amorphous InGaZnO4 of low density (5.53 g/cm³), In atom (with a share of the trapped electrons; neighbours O at 2.14, 2.18 and 2.22 Å; nearest metal In at 3.05 Å; 4.12 Å from the defect) at interstitial H (charge -1; as a hydroxyl; nearest metals Ga at 2.4 Å, Ga at 2.5 Å, Zn at 2.5 Å, Zn at 2.7 Å and In at 2.9 Å) by r2SCAN ΔSCF (remark: not checked against measurements; a learned potential made the glass; metals trap two of the electrons, and in HSE06 such forms are almost never as stable as charge +1; includes a lasting rearrangement of the glass; without the cell's charged background, about 0.2 eV higher per unit of positive charge) → ΔBE(In 3d) relative to the In mean in the defect-free film -0.21 eV